When the Fe-vacancy pair (Fe_{Ga}–V_{Ga}) in alpha-GaN (charge -2, spin 3, about C1 symmetry, nucleus: Ga with 4 N at 1.92 to 1.96 Å, 5.54 Å from the atom with the most spin) is calculated with HSE06 (remark: the isotropic part lacks core polarization), the smallest-magnitude principal value of the ⁶⁹Ga hyperfine tensor is -17.0 MHz, the ⁶⁹Ga A-tensor eigenvalue of intermediate magnitude is -17.3 MHz and the ⁶⁹Ga A-tensor eigenvalue of largest magnitude is -17.5 MHz.
We ran HSE06 on the Ge-vacancy pair (Ge_{Ga}–V_{Ga}) in monoclinic Ga2O3 (charge -1, spin 1/2, on the Ga site with 4 O at a mean 1.84 Å and the Ga site with 4 O at a mean 1.84 Å, about Cs symmetry, nucleus: Ga with 6 O at 1.91 to 2.05 Å, 2.05 Å from the atom with the most spin, mean of 2 alike) (remark: this charge is never the stable one; the isotropic part lacks core polarization) and found that its smallest-magnitude principal value of the ⁶⁹Ga hyperfine tensor is -81.9 MHz, its ⁶⁹Ga A-tensor eigenvalue of intermediate magnitude is -85.5 MHz and its ⁶⁹Ga A-tensor eigenvalue of largest magnitude is -86.1 MHz.
We ran HSE06 on the Zn-Zn pair (Zn_{Ga}–Zn_{Ga}) in ZnGaInO4 (space group #10) (Ga and Zn ordered in rows, charge +1, spin 3/2, about Cs symmetry, nucleus: Ga with 5 O at 1.84 to 2.15 Å, 3.97 Å from the atom with the most spin, mean of 2 alike) (remark: the isotropic part lacks core polarization) and found that its smallest-magnitude principal value of the ⁶⁹Ga hyperfine tensor is -22.0 MHz, its ⁶⁹Ga A-tensor eigenvalue of intermediate magnitude is -22.9 MHz and its ⁶⁹Ga A-tensor eigenvalue of largest magnitude is -23.4 MHz.